atomic N adsorbed on Si(111), with one CH3 on each top Si atom, areal density of adsorbates: 0.87 nm⁻² / r2SCAN+rVV10 (remark: a bond of the surface opens) / shortest adsorbate–surface N–Si distance: 1.73 Å
hydroxylated anatase-phase TiO2(001), 4.7 terminal OH per nm², after adsorbing 4.7 HF per nm², 1.28 nm² slab cell / r2SCAN+rVV10 (remark: a rebuilt layer, which a real surface needn't reach) / Q_Bader (mean, before modification) of surface Ti that ends up bonded to 1 added F: 2.31 e / post-modification mean Bader charge of surface Ti bound to 1 added F: 2.37 e / average initial length of the Ti–O back bonds left unbroken by the modification, for surface Ti atoms that bond to 1 added F: 1.918 Å / mean interatomic distance along intact Ti–O back bonds in the modified surface, for surface Ti binding 1 added F: 1.916 Å
bare, unpassivated amorphous InGaZnO4, In atom (in C6H15InN; bonded to 2 C and N, and to O of the surface) of reacted (3-dimethylaminopropyl)dimethylindium (split into C6H15InN (on O) and CH3 (on In)), adsorbed at an areal density of 0.86/nm² / HSE06 ΔSCF on r2SCAN+rVV10 geometries (remark: not checked against measurements; one small patch, and a learned potential made the glass; other products may be lower) / core-level In 3d5/2 binding-energy shift (relative to In bonded to 3 C and N in gaseous InMe2(dmp)): 1.28 eV
gas-phase dissociative electron attachment e⁻ + CH3C≡CH → CH2C≡CH + H⁻, parent molecule: propyne / r2SCAN-D4//ωB97X-D3(BJ) (remark: not checked against measurements) / thermochemical reaction threshold ΔE(0 K): 2.87 eV